crystal	space group	case	method	remark	result
monoclinic HfO2	P21/c	Al on Hf's site next to a vacancy of O, in its lowest form at each charge	DFT (r2SCAN)	not checked against measurements	relaxation volume in charge state 0 -2.9 Å3
IGZO	P2/m	O_i-Al_Zn complex, ordered cations, ground-state configuration in each charge state	DFT (r2SCAN)	not checked against measurements	relaxation volume in charge state -1 with the Fermi level at the valence band maximum 4.7 Å3; relaxation volume for q = -1, EF at the CBM 1.5 Å3; formation energy shift per percent of tensile biaxial (001) strain, q = -1, at EF = EV -249 meV/%; strain derivative of the defect formation energy under uniaxial tension along [100], charge state -1, Fermi level at the VBM -66 meV/%
cubic indium(III) oxide	-	N_O-F_O complex, global-minimum configuration found for each charge state	DD-r2SCAN	not checked against measurements	relaxation volume in charge state 0 4.0 Å3; min. slope of formation energy vs. (001) biaxial tensile strain across orientational variants of the defect, charge 0 -55 meV/%; upper bound over defect orientations of the formation energy change per unit tensile biaxial strain in the (001) plane, defect charge 0 -38 meV/%; strain derivative of the defect formation energy for uniaxial stress along [110] (tensile strain positive), charge state 0, minimum over defect orientations -24 meV/%; highest slope of formation energy vs. tensile strain among defect orientations, uniaxial stress along [110], charge 0 -2 meV/%
diamond-cubic germanium	Fd-3m	Cr_Ge, global-minimum configuration found for each charge state	hybrid DFT (HSE06)	-	relaxation volume in charge state -1 with the Fermi level at the valence band maximum 4.3 Å3; relaxation volume for q = -1, EF at the CBM -3.8 Å3; minimum dE_f/dε over defect orientations for biaxial tensile strain in the (001) plane, q = -1, EF at the VBM -67 meV/%; (dE_f/dε_∥)_max over orientations, (001) biaxial strain, tension positive, q = -1, EF = E_VBM -5 meV/%; strain derivative of the defect formation energy for uniaxial stress along [110] (tensile strain positive), charge state -1, EF at the VBM, minimum over defect orientations -80 meV/%; formation energy change per unit tensile strain under [110] uniaxial stress, highest value over orientations, q = -1, EF at the valence band maximum 14 meV/%
diamond cubic Si	Fd-3m	Ga on Si's site next to In on Si's site, in its lowest form at each charge	DFT (r2SCAN)	-	relaxation volume in charge state -1 with the Fermi level at the valence band maximum 14.2 Å3; relaxation volume for q = -1, EF at the CBM 17.1 Å3; formation energy shift per percent of tensile biaxial (001) strain, q = -1, at EF = EV -109 meV/%; strain derivative of the defect formation energy for uniaxial stress along [110] (tensile strain positive), charge state -1, EF at the VBM, minimum over defect orientations -79 meV/%; formation energy change per unit tensile strain under [110] uniaxial stress, highest value over orientations, q = -1, EF at the valence band maximum -23 meV/%
L12 scandium trialuminide	-	Ta_Al	DFT (r2SCAN)	not checked against measurements	Ω_rel 6.9 Å3; min. slope of formation energy vs. (001) in-plane biaxial tensile strain across orientational variants of the defect -89 meV/%; maximum dE_f/dε over defect orientations for biaxial tensile strain in the (001) plane -16 meV/%; strain derivative of the defect formation energy for uniaxial stress along [100] (tensile strain positive), minimum over defect orientations -67 meV/%; strain sensitivity of the defect formation energy under [100] uniaxial tensile stress, signed maximum over orientations -7 meV/%
rhombohedral LAO	R-3c	Si_Al, global-minimum configuration found for each charge state	DFT (r2SCAN)	rough, as the host's stress is far from linear; not checked against measurements	relaxation volume in charge state +1 with the Fermi level at the valence band maximum -4.4 Å3; relaxation volume for q = +1, EF at the CBM -5.4 Å3; formation energy shift per percent of tensile biaxial (001) strain, q = +1, at EF = EV 95 meV/%; strain derivative of the defect formation energy under uniaxial tension along [100], charge state +1, Fermi level at the VBM 21 meV/%
tungsten	Im-3m	off-center substitutional C at the W site	DFT (r2SCAN)	-	relaxation volume in a 216-site supercell -2.8 Å3; d_min(defect–W) 2.12 Å; off-center displacement of the C defect atom 1.31 Å; Bader net charge of the carbon atom forming the defect -1.48 e